DFT results

r2SCAN+rVV10 predicts that tetragonal ZnSnP2(100) covered by tetragonal MgSiAs2(001), coincidence cell 3 (remark: not checked against measurements) has a VBM of MgSiAs2 relative to ZnSnP2 of -0.01 eV and a CBM of MgSiAs2 relative to ZnSnP2 of 0.15 eV.
r2SCAN+rVV10 gives the L10 MnPt(110)/pyrochlore La2Zr2O7(110) interface a shortest interatomic distance across the interface of 1.95 angstrom and a dipole-induced potential shift at the interface of 1.67 eV.